{"formula": "the gas-phase reaction AlH2Cl → AlH + HCl", "xc": "transition-state theory on PBE0-D3(BJ)", "remark": "not checked against measurements", "log10 of the high-pressure-limit rate constant in s⁻¹ at 200 °C": -17.4, "log10 of the high-pressure-limit rate constant in s⁻¹ at 300 °C": -11.9, "log10 of the high-pressure-limit rate constant in s⁻¹ at 400 °C": -8.0}
{"formula": "m-Hf0.5Zr0.5O2 (-111) slab in vacuum (P21/c, 5 cation layers)", "case": "alternating Hf/Zr layers, coverage of 4 H2O per 44 Å² surface cell on each side", "xc": "one-shot HSE06 on r²SCAN+rVV10 orbitals and geometries", "remark": "not checked against measurements", "relative energy ΔE taking the bulk m-phase (P21/c) and isolated H2O at 0 K as zero [meV per cation]": -82.1}
{"formula": "gaseous Hf(OSiH2OSiH2OSiH2Cl)CpCl2", "xc": "ωB97X-D3(BJ)", "molecular dipole moment [D]": 2.91}
{"formula": "(2×2)-O/Ru(0001) (0.25 ML, hcp hollow)", "case": "Cl atom (bonded to Ta, and to 2 Ru of the surface) of intact adsorbed TaCl5, θ = 0.99 nm⁻²", "xc": "PBEsol ΔSCF on r²SCAN+rVV10 geometries", "remark": "its lab check passed, but had no case like this", "Cl 2p3/2 core-level binding energy (CLBE, Fermi-level reference, aligned to one measured peak) [eV]": 198.95}
{"formula": "amorphous InGaZnO4", "case": "In atom (bonded to 6 O; 3.62 Å from the defect) at interstitial H (charge -1; as H on metal; nearest metals Zn at 1.7 Å, Zn at 1.7 Å, In at 2.6 Å, Ga at 3.3 Å and Zn at 3.3 Å)", "xc": "r2SCAN", "remark": "such values missed their lab check, which had only other elements; a learned potential made the glass; usually not the lowest form at this charge", "¹¹⁵In NQCC (C_Q) [MHz]": 108, "quadrupolar asymmetry": 0.71}
{"formula": "short-circuited W(110)/Hf0.5Zr0.5O2(001)/W(110) capacitor with a polar Pca2_1 film", "case": "8 cation planes thick, ordered alloy, bcc W strained to fit the film, abrupt single-domain model, polarization counted from cubic fluorite, with 1/2 O removed for each outermost cation at its top interface, at the top electrode", "xc": "LDA on r²SCAN+rVV10 geometries", "remark": "the same calculation in r2SCAN+rVV10 missed its lab check; includes any change in the interface's bonding", "ferroelectric modulation of the electron barrier height (polarisation away from minus towards the electrode) [eV]": 0.50}
{"formula": "indium gallium oxide (amorphous, 1 In per 1 Ga)", "case": "O atom (bonded to 2 In and 1 Ga; 3.78 Å from the defect) at an O vacancy holding two H (charge 0; as two H on metals; the missing O was bonded to 2 In and 1 Ga; nearest metals Ga at 1.9 Å, In at 2.1 Å, In at 2.2 Å, Ga at 3.6 Å and In at 3.7 Å)", "xc": "r2SCAN", "remark": "not checked against measurements; a learned potential made the glass; with the core hole its sign may differ", "O 1s XPS binding energy shift (initial-state approximation) referenced to the mean of all O sites in the defect-free film [eV]": -0.16, "defect-induced initial-state shift in the O 1s binding energy of the same atom [eV]": 0.13}
{"formula": "non-crystalline Al2O3 with 7.2 surface OH groups per square nanometer", "case": "inhibitor layer of dichlorodimethylsilane (bound by SiMe2Cl2 + H* → SiC2H6Cl* + HCl), surface cell area 1.11 nm²", "xc": "ωB97M-V//r²SCAN+rVV10", "remark": "r2SCAN+rVV10 missed its lab check on layers' densities and losses; one patch of a glass that a learned potential made; the slab has a lower form", "saturation coverage, until sites run out or further molecules gain over 1.0 eV less than the first [molecules per nm²]": 3.6}
{"formula": "a-Si3N4 with 4.3 NH2/nm² and 4.3 NH/nm²", "case": "reaction [C4H7O2]* + Ru(EtCp)2 → EtCp* + [C4H7O2]Ru(EtCp) (Ru(EtCp)2 = bis(ethylcyclopentadienyl)ruthenium) at a full inhibitor layer of butanoic acid (bound by nPrCOOH + NH2* → C4H7O2* + NH3; 4.3 per nm²), less one molecule per cell,, surface cell area 1.16 nm²", "xc": "ωB97M-V//r²SCAN+rVV10", "remark": "not checked against measurements; from a constrained structure, not a true saddle; its edge-sharing tetrahedra may be unusually reactive; one patch of a glass that a learned potential made; the slab has a lower form", "E_TS − E(separated reactants) [eV]": 4.54, "E_a from the adsorbed state [eV]": 5.47}
{"formula": "baddeleyite-type HfO2", "case": "(Si_Hf + N_O) complex, charge-state-specific ground-state geometry", "xc": "HSE06", "remark": "not checked against measurements", "lowest principal value of the elastic dipole tensor for q = -1, E_F = E_VBM (positive = expansive) [eV]": -3.5, "P_2 (principal elastic dipole components ordered P_1 ≤ P_2 ≤ P_3, positive = expansive), q = -1, E_F = E_VBM [eV]": 1.8, "largest elastic dipole eigenvalue at charge -1, Fermi energy at the valence-band maximum (positive if the lattice expands) [eV]": 8.5}
{"formula": "hydrolytic Si–N scission mediated by aqueous HF in a Si(NH2)2F-NHSiH3 cluster representing silicon nitride", "case": "microsolvated by 3 extra waters, 1 mol/L etchant, associative route", "xc": "LC-ωPBE-D3(BJ)/SMD//B3LYP-D4", "remark": "this method missed its lab check", "Gibbs free energy of the third intermediate (adduct) relative to the separated reactants at 25 °C [kJ mol⁻¹]": -48.1, "Gibbs energy of the Si–O bond-forming transition state TS4 referenced to infinitely separated reactants at 25 °C [kJ mol⁻¹]": -35.4, "Gibbs free energy of the fourth intermediate (adduct) relative to the separated reactants at 25 °C [kJ mol⁻¹]": -35.7, "Gibbs free energy of the fifth transition state (2 H transfers) relative to the separated reactants at 25 °C [kJ mol⁻¹]": -31.5, "relative Gibbs energy of intermediate 5 (adduct, 25 °C, separated reactants = 0) [kJ mol⁻¹]": -39.5, "Gibbs energy of the sixth transition state relative to the separated reactants (2 H transfers, 25 °C) [kJ/mol]": -30.1}
{"formula": "monoclinic ZrO2", "sg": "P21/c", "case": "Co on Zr's site", "xc": "r2SCAN", "remark": "this charge state isn't settled", "QTAIM charge of the Co atom with the defect in the 0 charge state [e]": 1.67}
{"formula": "oxidation of the Si-Si bond in the silicon cluster model SiH(SiH3)2-SiH3 by H2O2 in aqueous solution", "case": "stepwise oxidative pathway, 1 M etchant, 3 added explicit waters", "xc": "PBE0-D3(BJ)/SMD//B3LYP-D4", "remark": "this method missed its lab check", "relative Gibbs energy of the pre-reactive complex (25 °C, separated reactants as zero) [kJ mol⁻¹]": 30.1, "Gibbs free energy of the intermediate (bond intact) relative to the separated reactants at 25 °C [kJ mol⁻¹]": 95.8, "ΔG‡ of TS2 for Si–O formation with Si–Si cleavage, O–O cleavage and H transfer at 25 °C, measured from the separated reactants [kJ mol⁻¹]": 118.8, "relative free energy of the product complex (PC) at 25 °C, with the sum of the isolated reactants set to zero [kJ mol⁻¹]": -426.0}
{"formula": "In-doped wurtzite Ga0.75Sc0.25N with In on 2.08% of cation sites", "case": "fully relaxed Ga35Sc12InN48 supercell, one special quasi-random structure", "xc": "r²SCAN+rVV10", "CN_eff(Ga)": 4.0, "mean bond length around Ga [Å]": 1.956, "CN_eff(Sc)": 4.0, "mean bond length around Sc [Å]": 2.076, "CN_eff(In)": 4.0, "mean bond length around In [Å]": 2.122}
{"formula": "adsorbate-free W (110) facet", "case": "surface W atom (bonded to 10 W, and to 2 O of the adsorbate; 0.1 Å above the adsorbate-free surface's top heavy atom) beside reacted RuO4 (split into Ru (on W) and 4 × O (on W)), θ = 0.88 nm⁻²", "xc": "r²SCAN+rVV10", "remark": "other products may be lower", "W-W bond length (min) [Å]": 2.67, "largest bonded W–W distance [Å]": 3.19, "distance from W to the nearest O atom of the adsorbate [Å]": 2.05, "length of the longest tungsten–oxygen bond to the adsorbed species [Å]": 2.09}
{"formula": "PtAl", "sg": "P213", "case": "substrate-free layer, 1.69 nm thick, parallel to the (111) plane, asymmetric slab of 24 atomic layers, Pt-terminated top surface cut 0.87 Å above the next Al layer", "xc": "RPBE on rescaled r²SCAN geometries", "density of states at the Fermi level [states/(eV atom)]": 0.308}
{"formula": "cubic InP", "sg": "F-43m", "case": "Ga_P, net magnetization 2 μB (q = 0), 1 μB (q = -1)", "xc": "r2SCAN", "remark": "the spin is unsure; such barriers missed their lab check, and real ones can be far lower", "non-radiative electron-capture barrier by Marcus theory, starting from charge state 0 [eV]": 0.07, "hole capture barrier from Marcus theory (initial charge state -1) [eV]": 0.15}
{"formula": "anatase (TiO2)", "case": "(H_i + H_i) complex, charge +2, C2h symmetry, atom: one of the defect's two H, with 1 O as neighbours", "xc": "r2SCAN", "H···O distance to the nearest acceptor that the O–H bond points toward [Å]": 2.14, "D···A distance (O–H···O, nearest acceptor faced by the bond) [Å]": 2.61, "angle at H between the donor O and the nearest acceptor (O) that the O-H group faces [°]": 108}
{"formula": "amorphous In-Ga-Zn-O (In:Ga:Zn = 3:1:2)", "case": "In atom (bonded to 6 O; to 5 O without the defect; 3.74 Å from the defect) at an O vacancy (charge 0; the missing O was bonded to 3 In and 1 Zn; nearest metals Zn at 1.6 Å, In at 1.9 Å, In at 2.5 Å, In at 2.9 Å and In at 3.1 Å)", "xc": "r2SCAN", "remark": "not checked against measurements; a learned potential made the glass; it may ionize in a larger cell; with the core hole its sign may differ", "In 1s XPS binding energy shift (initial-state approximation) referenced to the mean of all In sites in the defect-free film [eV]": 0.38, "defect-induced initial-state shift in the In 1s binding energy of the same atom [eV]": 0.15}
{"formula": "Rh(Me-amd)(CO)2 adsorbed on Si-terminated MnP-type RhSi(011) (axes b < a < c)", "case": "Me-amd: N,N'-dimethylacetamidinate", "xc": "detailed balance with unit sticking on optB88-vdW//rev-vdW-DF2", "remark": "the same calculation in rev-vdW-DF2 missed its lab check on binding energies; some starts fell apart, so it may be short-lived", "desorption rate constant at 200 °C, log10(k/s⁻¹)": -17.7, "desorption rate constant at 300 °C, log10(k/s⁻¹)": -11.1, "desorption rate constant at 400 °C, log10(k/s⁻¹)": -6.6}
{"formula": "the reaction CHCHCHC* → CHCHC* + CH* on Ni/Si-terminated NiSi(010) (axes b < a < c)", "xc": "rev-vdW-DF2", "remark": "this method missed its lab check; the surface itself rearranges", "forward activation barrier from the adsorbed reactant [eV]": 1.78}
{"formula": "NO adsorbed on Rh(111)", "xc": "detailed balance with unit sticking on RPBE//rev-vdW-DF2", "remark": "the same calculation in rev-vdW-DF2 missed its lab check on binding energies", "desorption rate constant at 200 °C, log10(k/s⁻¹)": -4.0, "desorption rate constant at 300 °C, log10(k/s⁻¹)": -0.4, "desorption rate constant at 400 °C, log10(k/s⁻¹)": 2.1}
{"formula": "the gas-phase dissociative ionization e⁻ + HfCp2(OH) → HfCp(OH)⁺ + Cp + 2 e⁻", "xc": "B2GP-PLYP-D3(BJ)//ωB97X-D3(BJ)", "remark": "not checked against measurements", "E_th (thermochemical, 0 K) [eV]": 10.54}
{"formula": "wurtzite GaN", "case": "(H_i + Fe_Ga) complex, charge 0, spin 2, about Cs symmetry, nucleus: Ga with 4 N at 1.94 to 1.96 Å, 2.93 Å from the atom with the most spin, mean of 2 alike", "xc": "r²SCAN on HSE06 geometries", "remark": "the isotropic part lacks core polarization; in a test radical the isotropic part was over 25% off the all-electron value", "⁶⁹Ga isotropic hyperfine coupling [MHz]": 8.42, "axial hyperfine coupling constant b of ⁶⁹Ga (with A∥ = a + 2b) [MHz]": 0.90}
{"formula": "the reaction SiBr3CH3* → SiBr2CH3* + Br* on Mo(110)", "xc": "RPBE//rev-vdW-DF2", "remark": "further bonds break past the saddle", "E_TS relative to the gas-phase reactant [eV]": 0.37}
{"formula": "CaAu2Ge2", "sg": "I4/mmm", "case": "at the r2SCAN equilibrium geometry", "xc": "r²SCAN + spin-orbit coupling + Boltzmann transport with a constant relaxation time", "remark": "the same calculation in r2SCAN missed its lab check on Hall coefficients for a constant mean free path", "normal Hall coefficient at 295 K (low field along a, negative for n-type conduction) [×10⁻¹⁰ m³/C]": 1.54, "ordinary Hall coefficient R_0 in the low-field limit (T = 295 K, H ∥ c, negative for electrons) [×10⁻¹⁰ m³/C]": -0.638, "orientation-averaged normal Hall coefficient at 295 K (low field, negative for n-type conduction) [×10⁻¹⁰ m³/C]": 0.814}
{"formula": "first transition state in the aqueous cleavage of the Si-N bond of Si(NH2)3-NHSiH3 (a cluster model of silicon nitride) by water (helped by ethylenediamine)", "case": "3 further explicit waters, etchant at 1 mol/L, associative path; at this point: Si-O forms", "xc": "ωB97M-V/SMD//B3LYP-D4", "Wiberg bond index (WBI) for the Si-N bond to the departing group": 0.76, "net atomic charge of the silicon centre from intrinsic atomic orbitals [e]": 1.71, "IAO charge on the leaving N [e]": -1.18, "Wiberg index of the developing Si···O bond": 0.20}
{"formula": "amorphous In-Ga-Zn-O (In:Ga:Zn = 5:1:6)", "case": "In atom (bonded to 6 O at 2.08 to 2.33 Å) (the lower in coupling of 2 such), sample 3, generated by quenching, no defect introduced", "xc": "HSE06 on r²SCAN geometries", "remark": "such values missed their lab check, which had only other elements; a learned potential made the glass", "¹¹⁵In NQCC (C_Q) [MHz]": -253}
{"formula": "ordered Sc0.125Al0.875N", "sg": "Cm", "case": "Cl_i, ordered alloy", "xc": "r²SCAN with HSE06 band edges", "remark": "a lower state may be missing; not converged with the cell's size; a charge may not be stable; the host's gap may be too narrow; the guest may have taken a host atom's site", "E(2+/1+) - E_VBM [eV]": 2.07, "E_CBM - E(2+/1+) [eV]": 3.28}
{"formula": "the gas-phase dissociative ionization e⁻ + SiH2(OH) → SiH2 + OH⁺ + 2 e⁻", "xc": "CCSD(T)//ωB97X-D3(BJ)", "remark": "not checked against measurements", "E_th (thermochemical, 0 K) [eV]": 17.15}
{"formula": "zinc-blende GaAs", "sg": "F-43m", "case": "Sc on Ga's site, neutral", "xc": "PBEsol (partly with r²SCAN force constants) + T-matrix and Boltzmann transport", "remark": "the same calculation in r2SCAN missed its lab check; from a small supercell, whose images affect the defect strongly", "defect density required to reduce the lattice thermal conductivity by 10% at 300 K [per cm³]": 7.2e+18, "defect density required to reduce the lattice thermal conductivity by 50% at 300 K [per cm³]": 1.7e+20}
{"formula": "the reaction Co(acac)* + H* → Co* + Hacac* on Al/Co-terminated CoAl(110)", "case": "Hacac: acetylacetone (enol), acac: acetylacetonate", "xc": "optB88-vdW//rev-vdW-DF2", "remark": "the same calculation in rev-vdW-DF2 missed its lab check; the program warned about an electronic state; only an estimate, as no saddle converged", "activation energy E_a (reference: reactants adsorbed separately) [eV]": 2.23}